DFT results

crystal	system	method	remark	log10 of the net rate per site in s⁻¹, ignoring competing reactions (250 °C)	log10 of the net rate per site in s⁻¹, ignoring competing reactions (400 °C)	log10 of the net rate per site in s⁻¹, ignoring competing reactions (550 °C)
a-SiO2 slab with 4.1 surface OH per nm²	reaction O-[C8H11O2Si]* + MoO2Cl2 → O-MoOCl2(O[C8H11O2Si])* at a full inhibitor layer of trimethoxy(phenyl)silane (bound by SiPh(OMe)3 + H* → SiC8H11O2* + CH4O; 2.1 per nm²), less one molecule per cell,, 1.45 nm² cell, gas at 10 Pa	transition-state theory on ωB97M-V//r2SCAN+rVV10	not checked against measurements; one patch of a glass that a learned potential made; the product can fall back, so it assumes a further step that takes 1 s; the reference layer relaxed to a lower form; the slab has a lower form; with estimated vibrations	-13.0	-13.2	-13.3